Q: What does B3LYP-D4/C-PCM with 12 explicit outer waters give for [Al(C₆H₅O)(H₂O)₅]2+ in water (octahedral, singlet, ligand bound by 1 phenolic O; ligand, in any protonation state: phenolate)?
A: The mean bond length from Al to the ligand's phenolic O is 1.830 Å, the average Al–O distance to the coordinated water molecules is 1.924 Å, the n_HB donated to outer-shell waters is 8 and the total number of HBs accepted from the outer solvating waters is 1.